{"compound": "YGa3Ge", "space_group": "I4/mmm", "method": "r2SCAN meta-GGA", "formation energy [eV/atom]": -0.35}
{"compound": "MnGaN2", "space_group": "I-42d", "method": "r2SCAN meta-GGA", "formation energy [eV/atom]": -0.42}
{"compound": "alpha-germanium telluride", "space_group": "R3m", "method": "r²SCAN+rVV10", "formation energy [eV/atom]": -0.04, "expt.": "formation enthalpy = -32.64 kJ/mol (298 K)"}
{"compound": "Ba3ScInN4", "space_group": "P2_1/m", "method": "r2SCAN meta-GGA", "formation energy [eV/atom]": -0.91}
{"compound": "Sn2NI", "space_group": "C2/c", "method": "r²SCAN+rVV10", "formation energy [eV/atom]": -0.11}
{"compound": "InVTe3", "space_group": "Pc", "method": "r²SCAN+rVV10", "formation energy [eV/atom]": -0.47}
{"compound": "Mo2CoNiPt3", "space_group": "C2/m", "method": "r2SCAN meta-GGA", "formation energy [eV/atom]": -0.25}
{"compound": "GeIrF8", "space_group": "C2/c", "method": "r²SCAN+rVV10", "formation energy [eV/atom]": -2.08}
{"compound": "YNbPd2Se5", "space_group": "Pmm2", "method": "r²SCAN+rVV10", "formation energy [eV/atom]": -0.99}
{"compound": "TiCoNi2Sb4", "space_group": "P2/m", "method": "r²SCAN+rVV10", "formation energy [eV/atom]": -0.25}
{"compound": "TaMoCrC", "space_group": "P4/nmm", "method": "r2SCAN meta-GGA", "formation energy [eV/atom]": -0.01}
{"compound": "Ti2TaC", "space_group": "P63/mmc", "method": "r2SCAN meta-GGA", "formation energy [eV/atom]": -0.47}
{"compound": "Cu6Sn", "space_group": "R-3", "method": "r2SCAN meta-GGA", "formation energy [eV/atom]": 0.04}
{"compound": "Zn3Fe2SiS8", "space_group": "Pc", "method": "r2SCAN meta-GGA", "formation energy [eV/atom]": -0.74}
{"compound": "LiCuMgSnSe4", "space_group": "I-4", "method": "r²SCAN+rVV10", "formation energy [eV/atom]": -0.84}
{"compound": "Cu2ZnGe2", "space_group": "P-3m1", "method": "r2SCAN meta-GGA", "formation energy [eV/atom]": 0.18}